Computed values

Co solute at the (11-23)[1-100] STGB in hcp Ru, sitting substitutionally on Ru positions, solute excess counted as 3.63 solute atoms per nm² / r2SCAN meta-GGA (remark: the solute changed the boundary's structure) / shortest Co-Ru distance: 2.44 Å / Bader charge of the Co solute: 0.23 e / expansion normal to the boundary, relative to the clean one: -0.08 Å